compound; system; method; remark; E_B(Rh 3d5/2) (E_F = 0, calibrated to one experimental line) [eV]; Rh 3d5/2 binding energy shift relative to the substrate peak [eV]
bare Rh(111) surface; "surface Rh atom (bonded to 9 Rh, and to I of the adsorbate; 0.1 Å above the adsorbate-free surface's top heavy atom; one of 3 alike) beside reacted HI (split into I (on Rh) and H (on Rh)), coverage 1.01 per nm²"; RPBE ΔSCF on r2SCAN+rVV10 geometries; "its lab check passed, but had no case like this; other products may be lower"; 306.87; -0.35